With r2SCAN, we obtain for a thin film exposing the (10-11) face of Ta2W3Mo2 (around 11 Å in thickness, indices relative to the ordered structure's axes, outermost Ta exchanged for Nb) a work function of 3.78 eV.

With HSE06, we obtain for the (101) surface of V8Ru (I4/mmm) (11.2 Å film) a work function of 3.81 eV.

With HSE06, we obtain for In6GaBi2 (110) (C2/m) (slab thickness = 9.3 Å) a work function of 3.91 eV.

With PBEsol, we obtain for Co4Pd (10-11) (R-3m) (slab thickness = 6.6 Å) a work function of 4.75 eV.

Calculations on WMoCr (100) (P4/nmm) (slab thickness = 4.6 Å) with HSE06 yield a work function of 3.89 eV.

Calculations on HfZn2Ga2 (001) (Cmcm) (slab thickness = 7.7 Å) with r2SCAN+rVV10+SOC yield a work function of 4.45 eV.

With HSE06, we obtain for the (010) surface of HfZr3S6 (C2/m) (5.3 Å film) (remark: doubtful) a work function of 4.34 eV.

Calculations on Ba2La4Sb3O2 (101) (I4/mmm) (slab thickness = 4.8 Å) with BEEF-vdW yield a work function of 2.70 eV.

Calculations on a (100) film of Au2InSn (about 8 Å thick ({11-20} on the underlying hexagonal axes)) with BEEF-vdW yield a work function of 4.55 eV.

Calculations on LaNiSi2 (11-20) (R-3m) (slab thickness = 3.9 Å) with AM05 yield a work function of 3.45 eV.

Calculations on a neutral titanium vacancy defect in a sheet of Ti2MnTe6 (27 atoms per supercell) with HSE06 yield a work function of 4.93 eV.

Calculations on MgPtIn (100) (I4mm) (slab thickness = 5.2 Å) with LDA yield a work function of 4.35 eV.